When Ti₄MoC₄ [I4/m] is calculated with r2SCAN, the total magnetic moment per atom is 0.00 μB per atom. When NaPd₃H₂ [P4/mmm] is calculated with r2SCAN, the mean atomic volume is 11.3 A^3/atom. We ran HSE06 on thortveitite-type Cd₂As₂O₇ [C2/m] and found that its calculated minimum direct energy gap is 4.18 eV. When rosiaite-type CaSb₂O₆ is calculated with AFQMC on cohesion (with the RPA's size correction), the AFQMC atomization energy per atom is 4.705 eV per atom and the correlation fraction of the cohesive energy (E_coh^corr/E_coh) is 47 %. We ran the RPA on formation and cohesion (on r²SCAN's orbitals) on alpha-Ga₄GeO₈ and found that its RPA cohesive energy is 4.73 eV per atom and its compound formation energy from RPA total energies is -2.08 eV per atom. We ran r2SCAN on double perovskite Sr₂LuRuO₆ and found that its ΔHf is -2.75 eV per atom. When BaAl₂H₈ [R3̄m] is calculated with r2SCAN, the average E_des (full H₂ desorption) is 0.62 eV per molecule and the theoretical gravimetric H₂ release capacity is 4.05 %. When KNa2FeO3 [Pnma] is calculated with r²SCAN+U, the bulk modulus B0 is 61 GPa. When IrCuB [Fdd2] is calculated with the RPA on formation and cohesion (on r²SCAN's orbitals), the RPA cohesive energy is 5.53 eV per atom and the compound formation energy from RPA total energies is -0.16 eV per atom. When MgCd₃S₄ [P4̄3m] is calculated with the RPA on the volume (on r²SCAN's orbitals), the equilibrium volume V0 within the random phase approximation (RPA) is 24.27 A^3/atom. We ran r2SCAN on the (3 1 1) facet of Mn₃Fe₅ [Cmmm] and found that its vacuum work function is 3.96 eV. We ran HSE06 on Cs₂Al₂O(PO₄)₂ [P1̄] and found that its mean atomic volume is 17.2 A^3/atom.